We ran LDA on tetragonal Au4Ni in #139 (at the lattice parameters of Pd4Ni) and found that its density of states within about 0.2 eV of the Fermi level is 0.423 states/eV per atom.
When tetragonal MnNi2Ga in #123 is calculated with HISS, the density of states within about 0.2 eV of the Fermi level is 0.278 states/eV per atom, the spin polarisation near the Fermi level is -10.18 % and the largest spin moment on one atom is 4.130 μB. Experiment gives MnNi2Ga (Fm-3m) an ordered moment of 2.27 μB (for Mn, 230 K, Mn on Mn site).
When Ti2AlC MAX phase in P63/mmc (+1.5% biaxial strain in the (10-10) plane) is calculated with GGA-PBEsol, the density of states within about 0.2 eV of the Fermi level is 0.340 states/eV per atom, the energy relative to the unstrained cell is 6.381 meV/atom and the mean in-plane stress, positive in tension is 4.821 GPa.
When TiWCSi in R3m is calculated with r²SCAN, the density of states within about 0.2 eV of the Fermi level is 0.702 states/eV per atom and the mean Fermi velocity is 3.900 10⁵ m/s.
When AlB2-type zirconium diboride ([0001] axis strained by +2%, remaining dimensions unchanged) is calculated with r²SCAN, the density of states within about 0.2 eV of the Fermi level is 0.101 states/eV per atom, the energy relative to the unstrained cell is 5.459 meV/atom and the uniaxial stress, positive in tension is 8.402 GPa.
When monoclinic Mg2Co2Si3 in #12 is calculated with BLYP, the density of states within about 0.2 eV of the Fermi level is 0.307 states/eV per atom.
We ran GGA-PBEsol on FeCo2Ga in Fm-3m (at 4.5 GPa) and found that its density of states within about 0.2 eV of the Fermi level is 0.289 states/eV per atom, its mean Fermi velocity is 5.874 10⁵ m/s, its spin polarisation near the Fermi level is 50.76 % and its largest spin moment on one atom is 2.701 μB.
When TaRhPtZn in I-4m2 is calculated with OFR2, the density of states within about 0.2 eV of the Fermi level is 0.347 states/eV per atom and the mean Fermi velocity is 3.265 10⁵ m/s.
We ran r²SCAN on tetragonal Pt5GaAs in #123 ([100]–[001] shear strain: +3%) and found that its density of states within about 0.2 eV of the Fermi level is 0.161 states/eV per atom, its energy relative to the unstrained cell is 3.350 meV/atom and its shear stress is 2.258 GPa.
When Sn2Se3Te in R3m is calculated with LDA, the density of states within about 0.2 eV of the Fermi level is 0.735 states/eV per atom.
When orthorhombic NiCu2 in #65 is calculated with AM05, the density of states within about 0.2 eV of the Fermi level is 0.713 states/eV per atom.
We ran AM05 on rhombohedral Hf3Ru4Zn in #166 ((0001) in-plane biaxial strain of +1%) and found that its density of states within about 0.2 eV of the Fermi level is 0.505 states/eV per atom.
We ran BEEF-vdW on tetragonal La4Si2O in #139 and found that its density of states within about 0.2 eV of the Fermi level is 1.051 states/eV per atom.
When orthorhombic IrNi4 in #71 is calculated with TASK, the density of states within about 0.2 eV of the Fermi level is 1.282 states/eV per atom, the spin polarisation near the Fermi level is -64.08 % and the largest spin moment on one atom is 0.783 μB.
We ran GGA-PBEsol on Zn7Cu in Fmmm (-4.5% biaxial strain in the (010) plane) (remark: doubtful: the k-mesh, or the interpolation on it, may be too coarse) and found that its density of states within about 0.2 eV of the Fermi level is 0.267 states/eV per atom.
When monoclinic YCuGa in #12 is calculated with HSE12s+SOC, the density of states within about 0.2 eV of the Fermi level is 0.434 states/eV per atom.
When tetragonal Mn2Au3 in #139 is calculated with LDA, the density of states within about 0.2 eV of the Fermi level is 0.503 states/eV per atom, the spin polarisation near the Fermi level is -34.96 % and the largest spin moment on one atom is 3.570 μB.
We ran r²SCAN on orthorhombic YCoAlGa in #36 and found that its density of states within about 0.2 eV of the Fermi level is 0.718 states/eV per atom.
We ran optB88-vdW on orthorhombic W3BC3 in #44 and found that its density of states within about 0.2 eV of the Fermi level is 0.507 states/eV per atom.
When orthorhombic MoRh2Pt in #25 is calculated with TPSS, the density of states within about 0.2 eV of the Fermi level is 1.062 states/eV per atom and the mean Fermi velocity is 3.473 10⁵ m/s.
We ran GGA-PBEsol on La2AlSi in Amm2 (-4.5% biaxial strain in the (010) plane, other dimensions held) and found that its density of states within about 0.2 eV of the Fermi level is 0.675 states/eV per atom, its energy relative to the unstrained cell is 49.58 meV/atom and its mean in-plane stress, positive in tension is -7.358 GPa.
We ran rSCAN on cubic lanthanum dicarbide in #225 (at the lattice parameters of LaN2) and found that its density of states within about 0.2 eV of the Fermi level is 0.834 states/eV per atom and its mean Fermi velocity is 5.432 10⁵ m/s.
When tetragonal Ni8Zn in #139 (under uniaxial strain of -2% in the [110] direction) is calculated with r²SCAN, the density of states within about 0.2 eV of the Fermi level is 1.148 states/eV per atom, the spin polarisation near the Fermi level is -70.53 % and the largest spin moment on one atom is 0.613 μB.
We ran LDA on rhombohedral Sc4AgNi2Hg in #166 and found that its density of states within about 0.2 eV of the Fermi level is 0.763 states/eV per atom.
When tetragonal FeCo5Al4 in #123 (at 20 gigapascals) is calculated with GGA-PBEsol, the density of states within about 0.2 eV of the Fermi level is 0.452 states/eV per atom, the spin polarisation near the Fermi level is -5.60 %, the largest spin moment on one atom is 2.651 μB, the magnetocrystalline anisotropy (positive for an easy axis) is 0.009 meV/atom, the magnetocrystalline anisotropy per volume (positive for an easy axis) is 0.134 MJ/m³ and the orbital moment of the most magnetic element is 0.044 μB.
When AsS in F-43m is calculated with SCAN+rVV10, the density of states within about 0.2 eV of the Fermi level is 0.596 states/eV per atom, the mean Fermi velocity is 7.343 10⁵ m/s and the energy relative to the C2/c structure is 705.7 meV/atom.
When Cr3Co in Pm-3n is calculated with GGA-PBEsol, the density of states within about 0.2 eV of the Fermi level is 1.359 states/eV per atom, the spin polarisation near the Fermi level is -13.19 % and the largest spin moment on one atom is 0.727 μB.
We ran GGA-PBEsol on La2Rh4FeP3 in P-4m2 and found that its density of states within about 0.2 eV of the Fermi level is 0.570 states/eV per atom, its spin polarisation near the Fermi level is -4.74 %, its shear modulus (Hill average) is 72.84 GPa, its Young's modulus (Hill average) is 191.3 GPa, its elastic constant C11 is 252.7 GPa and its elastic constant C12 is 115.4 GPa.
When tetragonal Zr5Te4 in #87 (under uniaxial strain of +1% in the [100] direction) is calculated with r²SCAN, the density of states within about 0.2 eV of the Fermi level is 0.593 states/eV per atom, the energy relative to the unstrained cell is 0.537 meV/atom and the uniaxial stress, positive in tension is 0.666 GPa.
We ran HISS on triclinic Li7In in #2 and found that its density of states within about 0.2 eV of the Fermi level is 0.281 states/eV per atom, its shear modulus (Hill average) is 9.06 GPa, its Young's modulus (Hill average) is 23.35 GPa, its Poisson's ratio (Hill average) is 0.288, its longitudinal speed of sound in a polycrystal is 4.186 km/s and its transverse speed of sound in a polycrystal is 2.283 km/s.
When trigonal TaSn2SSe5 in #156 is calculated with HSE06+D3(BJ), the density of states within about 0.2 eV of the Fermi level is 0.210 states/eV per atom.
We ran HSE on monoclinic NaAuTe2 in #12 ((001) in-plane biaxial strain of -1%) and found that its density of states within about 0.2 eV of the Fermi level is 0.138 states/eV per atom.